DFT results

compound  space group  system  method  separation between the VBM and the conduction-band edge close to wave vector (0.2, 0.2, 0) [eV]  separation between the VBM and the conduction-band edge close to wave vector (0.2, 0, 0) [eV]  separation between the VBM and the conduction-band edge close to wave vector (0.48, 0.48, 0.48) [eV]
IrSbSTe (Te fraction 0.5)  P213  random-alloy phase  HSE  1.74  1.77  1.85